DFT results

formula & symmetry & system & functional & remark & result \\
\hline
Bi1 S1 Sc2 & R-3m, no. 166 & - & DFT-r2SCAN & - & lattice constant a 3.902 Å; lattice constant c 19.97 Å; density 6.262 g/cm³; mean distance to the nearest neighbour 2.731 Å; shortest distance between two atoms 2.653 Å \\
BaNb2O6 & C2/m & (110) surface, 10.8 Å film & DFT-PBEsol & - & surface energy 0.56 J/m² \\
BaSrSnO4 & Cmcm & - & DFT-HSE06 & - & calculated band gap 4.47 eV \\
Ca1 Lu2 O4 & Cmcm, no. 63 & calcium-site silver, 1 in 4 & DFT-PBEsol & - & net spin moment of the cell 1 μB; largest spin moment on one atom 0.344 μB \\
Ni2SnSb & P-6m2 & (11-20) surface, 7.8 Å film & DFT-r2SCAN & - & work function 4.73 eV \\
Ag3 In1 & Pmmn, no. 59 & - & DFT-r2SCAN & - & density of states within about 0.4 eV of the Fermi level 0.284 states/eV per atom \\
Fe1 Mo1 V2 & Fm-3m, no. 225 & iron-site ruthenium, 1 in 8 & DFT-r2SCAN & - & substitution energy -0.99 eV \\
Ti3Pt2PdZn2Al & Amm2 & neutral Pt-on-Zn antisite, 27-atom cell, from the pure elements & DFT-PBEsol & - & defect formation energy -0.73 eV \\
As1 Sc1 Se1 & Pnma, no. 62 & (001) facet, 4.5 Å film & PET-OMAD-S (machine-learned potential) & - & surface energy 0.57 J/m² \\
Cr1 Ru3 & Imm2, no. 44 & (100) facet, 6.7 Å film & DFT-PBEsol & doubtful & net moment 0.14 μB per atom \\
Gd1 Ir2 Ti2 & Fmmm, no. 69 & - & DFT-r2SCAN & - & net moment 1.61 μB per atom \\
Sc3CAs & Cmcm & - & DFT-r2SCAN & - & volume 17.3 Å³ per atom \\
ordered CdS$_{0.25}$Se$_{0.75}$ & Amm2, no. 38 & neutral selenium on the sulfur site, 32-atom cell, from the pure elements & DFT-PBEsol & - & defect formation energy 0.11 eV \\
KNa2VO4 & I-42m & (100) surface, 14.3 Å film & DFT-HSE06 & - & surface energy 0.49 J/m² \\
Cl2 Ge1 Y2 & R-3m, no. 166 & nanosheet, 1 layer & vdW-DF & - & electron affinity 3.99 eV \\
InGaAl3Sb5 & Imm2 & neutral In-on-Al antisite (site 3 of 3), 50-atom cell, from the pure elements & TM & doubtful: it includes the strain energy of another functional's geometry & defect formation energy 0.00 eV \\
MgLaAgSi2 & I-4m2 & neutral Ag-on-La antisite, 25-atom cell & DFT-r2SCAN & - & mean outward shift of the defect site's first shell of neighbours -0.008 Å; largest shift of a host atom 0.177 Å \\
Cu1 Ru4 Ti5 & P4/m, no. 83 & - & DFT-PBEsol & - & density of states within about 0.2 eV of the Fermi level 0.701 states/eV per atom; shear modulus (Hill average) 85.88 GPa; Young's modulus (Hill average) 227.0 GPa; elastic constant C11 320.2 GPa; elastic constant C12 165.5 GPa; elastic constant C13 139.7 GPa \\
In5 Sn2 & C2/m, no. 12 & - & DFT-PBEsol & - & lowest optical phonon at the zone centre (negative if imaginary) 34.78 cm⁻¹ \\
wurtzite MgS & P63mc & (11-20) surface, 6.0 Å film & DFT (LDA) & doubtful: it includes the strain energy of another functional's geometry & surface energy 0.76 J/m² \\
C7 Nb3 Ta4 & R-3m, no. 166 & - & vdW-DF & - & density of states within about 0.4 eV of the Fermi level 0.346 states/eV per atom \\
AuSb & Fm-3m & (110) surface, 10.0 Å film & BEEF-vdW & - & surface energy 0.61 J/m² \\
Pd2Ag2Al & I4/mmm & neutral Ag vacancy, 25-atom cell, from the pure elements & DFT-HSE06 & doubtful: it includes the strain energy of another functional's geometry & defect formation energy 0.94 eV \\
AgCu2SbTe4 & I-42m & neutral Ag vacancy, 40-atom cell & DFT-r2SCAN & - & density of states within about 0.4 eV of the Fermi level 0.356 states/eV per atom \\
C15 YbNi$_2$ & - & neutral nickel vacancy defect, 24-atom cell & DFT-PBEsol & doubtful & density of states within about 0.4 eV of the Fermi level 5.027 states/eV per atom \\
In2 O6 Si1 Zn1 & R-3, no. 148 & silicon-site iron, 1 in 4 & DFT-PBEsol & - & substitution energy 4.89 eV \\
Bi2 O4 Sr1 & C2/m, no. 12 & - & HSE06+D3 & - & calculated band gap 3.96 eV \\
Co1 Cr4 Cu1 S8 & F-43m, no. 216 & neutral sulfur vacancy defect (next to 1 Co and 3 Cr), 28-atom cell & PBEsol+DMFT & - & largest lasting moment of a d shell in the paramagnet 3.103 μB; largest instantaneous moment of a d shell 3.357 μB \\
A15 Ta$_3$Au & Pm-3n, no. 223 & - & DFT-PBEsol & - & density of states within about 0.4 eV of the Fermi level 1.095 states/eV per atom \\
Mg4Zr4Pd3AuIn4 & P-43m & - & DFT-PBEsol & - & energy of formation -0.43 eV per atom \\
Bi1 Br1 Ca1 S2 & C2/m, no. 12 & (010) facet, 6.0 Å film & DFT-r2SCAN & - & ionization potential 5.64 eV \\
Ga4 S1 Se1 Te2 & - & neutral gallium vacancy defect (site 7 of 8) in a sheet, 32-atom cell & PBEsol+D3(BJ) & doubtful & net spin moment of the cell 0.327 μB; largest spin moment on one atom 0.055 μB \\